formula; symmetry; system; experimental value; method; remark; result
(001)-oriented Ag1 As1 O2 surface; C2, No. 5; film thickness 12.6 Å; -; DFT (PBE); doubtful: it includes the strain energy of another functional's geometry; surface energy per unit area 0.3 J m⁻²
(110)-oriented L10 iron platinum surface; -; film thickness 5.7 Å; -; DFT (PBEsol); -; "density of electronic states g(E) within roughly 0.2 eV on either side of the Fermi level 1.015 states/eV per atom; maximum site-projected spin moment 3.114 μ_B"
orthorhombic platinum monosilicide; -; -; -; PW91; -; density of electronic states g(E) within roughly 0.4 eV on either side of the Fermi level 0.255 states/eV per atom
Al2 Ca1; I41/amd, No. 141; -; Al2 Ca1 (Fd-3m): density 2.405 g/cm³ (X-ray density); DFT (PBEsol); -; "length of lattice vector a 5.621 angstrom; c 7.935 angstrom; D_calc 2.492 g/cm3; mean distance to the closest neighbouring atom 2.969 angstrom; average distance between Al and its 6 nearest neighbours 2.809 angstrom"